We ran one-shot HSE06 on r²SCAN+rVV10 orbitals and geometries on a free-standing (100) slab of monoclinic (P21/c) ZrO$_{2}$ with 6 cation layers (1 NH$_{3}$ adsorbed on each surface per 28 Å² cell) (remark: this method missed its lab check; sensitive to the arrangement of H; the k-mesh can miss a band edge) and found that its ionisation energy (from the bulk band edge, mean of both faces) is 6.57 eV.

We ran r²SCAN+rVV10 on a substrate-free Hf$_{0.5}$Zr$_{0.5}$O$_{2}$ film with a thickness of 12 cation layers, cut parallel to the (101) plane of the polar Pca21 crystal (c as the polar axis, Hf and Zr alternating plane by plane, 1 by 2 supercell of area 74 Å² with 1 O²⁻ shifted to its positive face from its negative face) (remark: not checked against measurements; the k-mesh can miss a band edge) and found that its ionisation energy (polarization's positive face) is 6.73 eV, its ionisation energy (polarization's negative face) is 5.78 eV, its electron affinity (polarization's positive face) is 3.08 eV, its electron affinity (polarization's negative face) is 2.12 eV and its theoretical band gap (counting any surface states) is 3.65 eV.

When an unsupported 5-cation-layer HfO$_{2}$ (001) slab cleaved from the tetragonal P42/nmc phase (indexed with a = 3.6 Å, b = 3.6 Å, c = 5.2 Å, no adsorbates) is calculated with one-shot HSE06 on r²SCAN+rVV10 orbitals and geometries (remark: not checked against measurements; it may have no barrier to the lower form; only metastable; the k-mesh can miss a band edge), the ionisation energy (mean of both faces) is 8.46 eV, the electron affinity (mean of both faces) is 2.99 eV and the theoretical band gap (counting any surface states) is 5.48 eV.